Calculated properties

| compound | system | functional | remark | ΔE_a,app (covered − clean), with gas-phase reference states [eV] |
|---|---|---|---|---|
| the reaction Al(CH3CH(CH2)CH3)3* → Al(CH3CH(CH2)CH3)2* + CH3CH(CH2)CH3* on Al/Ni-terminated NiAl(110) precovered with 2.4 Me-amd per nm² | 1.64 nm² cell, Me-amd: N,N'-dimethylacetamidinate | RPBE//rev-vdW-DF2 | the layer rearranges into a higher form than its reference, and a lower one may exist; it binds differently on the clean surface | 3.58 |
| bond-breaking step Ru(CH₂CHCHCH₂)(CO)₃* → Ru(CH₂CHCHCH)(CO)₃* + hydrogen adatom on ruthenium (0001) with a preadsorbed NH density of 7.5 nm⁻² | 1.59 nm² cell | RPBE//rev-vdW-DF2 | the layer has a lower arrangement that the search missed; it binds differently on the clean surface | 2.25 |
| dissociation of adsorbed Si₂Cl₆ into SiCl₂SiCl₃* and Cl* on Si-terminated Mo₃Si(110) bearing 3.0 CO per nm² | 1.35 nm² cell | optB88-vdW//rev-vdW-DF2 | the same calculation in rev-vdW-DF2 missed its lab check on clean surfaces' barriers; DFT didn't follow the whole path; it binds differently on the clean surface; the clean surface's value is doubtful | -0.02 |
| reaction Si2H6* + F* → SiH3SiH2* + HF* on Si-terminated PtSi(011) (axes b < a < c) precovered with 5.1 F per nm² | 1.58 nm² cell | r2SCAN+rVV10//rev-vdW-DF2 | the same calculation in rev-vdW-DF2 missed its lab check on clean surfaces' barriers; the surface itself rearranges; only an estimate, as no saddle converged; the clean surface's value is doubtful | 1.72 |
| splitting of surface-bound CH₃CH₂OH into surface-bound CH₂CH₂OH and H on the rhodium (111) surface already carrying 1.9 cyclopentadienyl ligands per square nanometer | 1.57 nm² cell | optB88-vdW//rev-vdW-DF2 | the same calculation in rev-vdW-DF2 missed its lab check on clean surfaces' barriers; it binds differently on the clean surface; the clean surface's cell may differ in width | 0.17 |
| AlH(CH₃)₂* → Al(CH₃)₂* + H* on Rh-precovered Al/Rh-terminated RhAl(110) (15.8 Rh/nm²) | 1.01 nm² cell | rev-vdW-DF2 | this method missed its lab check on clean surfaces' barriers; the clean surface was searched harder than the layer; the clean surface's value is doubtful; the top lies below the separated reactants or products | -0.79 |
| reaction Ir(C2H4)2(acac)* → Ir(C2H4)(acac)* + C2H4* on Ir(111) precovered with 15.5 Zn per nm² | 1.61 nm² cell, acac: acetylacetonate | rev-vdW-DF2 | this method missed its lab check on clean surfaces' barriers; it binds differently on the clean surface; the clean surface's value is doubtful | 2.11 |
| Ni(CO)₄* → Ni(CO)₃* + CO* on Ni-precovered, Si-terminated NiSi₂(111) (15.6 Ni/nm²) | 1.15 nm² cell | RPBE//rev-vdW-DF2 | the saddle is mainly another motion than the bond's breaking; it binds differently on the clean surface | -0.95 |
| bond-breaking step HCOOH* → CHOH* + oxygen adatom on molybdenum (321) with a preadsorbed CO density of 9.0 nm⁻² | 1.11 nm² cell | rev-vdW-DF2 | this method missed its lab check on clean surfaces' barriers; the layer has a lower arrangement that the search missed; the barrier may be too high, as the path starts above the reactants' lowest state; the layer rearranges into a higher form than its reference, and a lower one may exist; the search may have missed a lower arrangement of the layer | 0.66 |
| reaction Si3H8* + Cl* → SiH3SiH2SiH2* + HCl* on Si-terminated IrSi(011) (axes b < a < c) precovered with 7.6 Cl per nm² | 1.57 nm² cell | optB88-vdW//rev-vdW-DF2 | the same calculation in rev-vdW-DF2 missed its lab check on clean surfaces' barriers; the layer rearranges into a higher form than its reference, and a lower one may exist; it binds differently on the clean surface; the clean surface's value is doubtful | 2.28 |
| transfer of one chlorine atom from AlCl₃* to the surface, leaving AlCl₂*, on CoAl(110) (Al/Co-terminated, 3.3 preadsorbed CH₂CHCH₂/nm²) | 0.91 nm² cell | optB88-vdW//rev-vdW-DF2 | the same calculation in rev-vdW-DF2 missed its lab check on clean surfaces' barriers; the barrier may be too high, as the path starts above the reactants' lowest state; the saddle has no imaginary mode on a rigid slab; the layer rearranges into a higher form than its reference, and a lower one may exist; the clean surface's value is doubtful | -0.07 |
| dissociation of adsorbed SiH₃CH₃ into SiH₂CH₃* and H* on Si-terminated CoSi₂(111) bearing 0.7 ⁱPr-DAD per nm² | 1.49 nm² cell, iPr-dad: 1,4-diisopropyl-1,4-diazabutadiene | r2SCAN+rVV10//rev-vdW-DF2 | the same calculation in rev-vdW-DF2 missed its lab check on clean surfaces' barriers; DFT didn't follow the whole path; an earlier saddle may be higher; the clean surface's cell may differ in width; the top lies below the separated reactants or products | -0.53 |